According to B2GP-PLYP-D3(BJ)//ωB97X-D3(BJ), gaseous CrOCl (name: chlorooxochromium) (remark: not checked against measurements; spin-contaminated) has a vertical ionization potential of 9.83 eV, an electron affinity at the fixed neutral geometry of 1.96 eV, an EA_adiab of 2.18 eV and a vertical detachment energy of the anion of 2.20 eV.